Calculated properties

compound  case  functional  remark  result
reaction cyclo[CH(SiI)CHCHCHCH]* → cyclo[CH(Si)CHCHCHCH]* + I* on Si-terminated hexagonal MoSi2(10-11)  -  RPBE//rev-vdW-DF2  not checked against measurements; the surface itself rearranges  ΔE_rxn (species adsorbed separately) -0.48 eV
SiH3F(a) → SiH2F(a) + H(a) on the (110) face of CsCl-prototype RuSi terminated by both Ru and Si  -  RPBE//rev-vdW-DF2  not checked against measurements  ΔE_rxn (species adsorbed separately) 0.06 eV
amorphous SiO2 with 4.1 OH/nm²  reaction BuNH2 → C4H10N* + H* (by N-H scission, opening one of the surface's Si-O bonds; BuNH2 = butylamine), 1.45 nm² cell  ωB97M-V//r2SCAN+rVV10  not checked against measurements; one patch of a glass that a learned potential made; the slab has a lower form  reaction energy before product desorption, relative to the separated reactants -0.67 eV
the reaction MoO(C6H6)* → MoO* + C6H6* on Mo(111)  -  optB88-vdW//rev-vdW-DF2  this method puts whole depositions too far uphill  ΔE_rxn (species adsorbed separately) 0.23 eV
formation of 2 OH* from H2O* and O* on the Al-terminated (100) facet of RuAl  -  optB88-vdW//rev-vdW-DF2  not checked against measurements  ΔE_rxn (species adsorbed separately) -1.05 eV
loss of the cyclo-C(CHCH3)CHCHCHCH ligand from Ir(cyclo-C(CHCH3)CHCHCHCH)(CO)2* to the Ir(111) surface, leaving Ir(CO)2*  -  r2SCAN+rVV10//rev-vdW-DF2  this method puts whole depositions too far uphill  ΔE_rxn (species adsorbed separately) -0.08 eV
amorphous HfO2 with 6.7 OH/nm²  reaction Hf(NEtMe)4 → HfC12H32N4(H)* (in which the surface's O-H bond parts, with what it took from the surface in brackets; Hf(NEtMe)4 = tetrakis(ethylmethylamido)hafnium) at a full inhibitor layer of (dimethylamino)trimethylsilane (bound by SiMe3(NMe2) + H* → SiC3H9* + C2H7N; 2.5 per nm²), less one molecule per cell,, 1.19 nm² cell  rev-vdW-DF2//r2SCAN+rVV10  not checked against measurements; a product has no bond to the surface, and might desorb; one patch of a glass that a learned potential made  reaction energy before product desorption, relative to the separated reactants -0.84 eV
surface reaction MoO(NH3)Cl3(ads) → MoO(NH3)Cl2(ads) + Cl(ads) on the Mo/N-terminated (001) plane of β-Mo2N  -  optB88-vdW//rev-vdW-DF2  this method puts whole depositions too far uphill  ΔE_rxn (species adsorbed separately) 0.07 eV
the reaction PF2O* → PFO* + F* on Rh(111)  -  rev-vdW-DF2  not checked against measurements  ΔE_rxn (species adsorbed separately) 0.55 eV
CoO(acac)* → Co(acac)* + O* on the Co(0001) surface  acac: acetylacetonate  rev-vdW-DF2  this method puts whole depositions too far uphill  ΔE_rxn (species adsorbed separately) 0.05 eV
elementary step Si2H6(ads) + Br(ads) → SiH3SiH2(ads) + HBr(ads) on the Si-terminated (10-12) surface of TaSi2  -  optB88-vdW//rev-vdW-DF2  not checked against measurements; an adsorbate has partly split  ΔE_rxn (species adsorbed separately) 1.21 eV
surface reaction Al(CH3O)(CH3)2_ads → Al(CH3)2_ads + CH3O_ads on Al3Ta(110), Al termination  -  rev-vdW-DF2  this method puts whole depositions too far uphill  ΔE_rxn (species adsorbed separately) 0.58 eV
reaction Zn(C2H5)(hfac)* → Zn(hfac)* + C2H5* on Ru(0001)  hfac: hexafluoroacetylacetonate  RPBE//rev-vdW-DF2  this method puts whole depositions too far uphill  ΔE_rxn (species adsorbed separately) -0.08 eV
amorphous MoO3, OH coverage 4.1 nm⁻² (native MoOx model)  reaction Ru(tmm)(CO)3 → Ru(tmm)(CO)2* + CO (Ru(tmm)(CO)3 = tricarbonyl(trimethylenemethane)ruthenium) at a full inhibitor layer of acetic acid (bound by AcOH + OH* → C2H3O2* + H2O; 4.1 per nm²), 1.46 nm² cell  HSE06-D3(BJ)//r2SCAN+rVV10  not checked against measurements; a structure isn't fully relaxed; one patch of a glass that a learned potential made; the reference layer relaxed to a lower form  reaction energy before product desorption, relative to the separated reactants 0.63 eV; ΔE_rxn (separated reactants → separated products) 0.84 eV
hydrogen-terminated silicon (110) surface with one H atom on each topmost Si  reaction Si-H* + SnCl4 → Si-Cl* + SnHCl3, 1.25 nm² cell  r2SCAN+rVV10  not checked against measurements  reaction energy before product desorption, relative to the separated reactants -0.45 eV; ΔE_rxn (separated reactants → separated products) -0.18 eV; desorption energy E_des of the gas-phase product 0.27 eV
amorphous TiO2 with 4.1 OH per nm²  reaction C4H9S* → C4H8 + S* + H* at a full inhibitor layer of butanethiol (bound by BuSH + OH* → C4H9S* + H2O; 2.7 per nm²), 1.46 nm² cell  rev-vdW-DF2//r2SCAN+rVV10  r2SCAN+rVV10 missed its lab check on layers' densities and losses; one patch of a glass that a learned potential made; other bonds change too  reaction energy ΔE, products in the adsorbed state 1.20 eV; ΔEr (gaseous product desorbed) 1.80 eV; desorption energy E_des of the gas-phase product 0.60 eV
bond-breaking step that turns adsorbed CH2 into adsorbed CH plus hydrogen adatom on Hf/N-terminated HfN(100)  -  RPBE//rev-vdW-DF2  not checked against measurements; the program warned about an electronic state  ΔE_rxn (species adsorbed separately) 0.80 eV
reaction cyclo[CH(SiI3)CHCHCHCH]* → (Cp)* + SiI3* on Si-terminated CoSi2(111)  -  optB88-vdW//rev-vdW-DF2  not checked against measurements  ΔE_rxn (species adsorbed separately) -0.54 eV
decomposition C2H5* → C2H4* + H* over Si-terminated IrSi(011), indexed with b < a < c  -  optB88-vdW//rev-vdW-DF2  not checked against measurements  ΔE_rxn (species adsorbed separately) 0.60 eV
4H-SiC(000-1) with H on all other sites  reaction C2H4(g) → C2H4* (addition to dangling bonds; one C atom bonds to each site) at two neighbouring top atoms (bare C and bare C), 0.98 nm² cell  RPBE//r2SCAN+rVV10  not checked against measurements  reaction energy relative to the separated reactants -2.86 eV
the reaction CNH* → NH* + C* on Si-terminated MnP-type RhSi(011) (axes b < a < c)  -  RPBE//rev-vdW-DF2  not checked against measurements  ΔE_rxn (species adsorbed separately) 1.34 eV
α-AlF3(01-12) at its fivefold site  ligand transfer F* + Sn(acac)2 → acac* + SnF(acac), which hands acac to a top Al atom (originally bonded to 5 F), 1.92 nm² cell  RPBE//r2SCAN+rVV10  not checked against measurements  ΔE_rxn (separated reactants → separated products) -0.87 eV; energy of the adsorbed products relative to the separated reactants, before desorption -0.34 eV; desorption energy of the product molecule -0.53 eV
reaction Ti(C6H6)2* → Ti(cyclo[CCHCHCHCHCH])(C6H6)* + H* on Si-terminated C54-TiSi2(111) precovered with 15.4 Si per nm²  1.82 nm² cell  r2SCAN+rVV10//rev-vdW-DF2  this method puts whole depositions too far uphill; the surface itself rearranges; the layer rearranges into a lower form than its reference; the layer is metastable  ΔE_rxn (species adsorbed separately) -1.26 eV
clean TiN (100) facet  reaction [C2H5O]* + MoCl5 → Cl* + [C2H5O]MoCl4 at a full inhibitor layer of ethanol (bound by EtOH → C2H5O* + ½ H2; 6.7 per nm²), less one molecule per cell,, 1.78 nm² cell  r2SCAN+rVV10  not checked against measurements  ΔE_rxn (separated reactants → separated products) -0.23 eV